Computed values

When a (0001)-oriented Pd₂Sn₄Sb surface (space group R3̄m) (9.5-Å-thick slab) is calculated with OFR2 (remark: doubtful: it includes the strain energy of another functional's geometry), the specific surface energy is 0.7 J/m².